Q: What does DFT (r2SCAN) give for InCu8Y3 [R3m]?
A: The permittivity at 633 nm (ε1) is -4.5 and the permittivity at 633 nm (ε2) is 18.

Task: estimate the DFT (r2SCAN) result for La2NiSi2 [C2/m].
Answer: electrons per atom (filled shells, Si 3p) 3.0 and band centre from the Fermi level (filled shells, Si 3p) -2.37 eV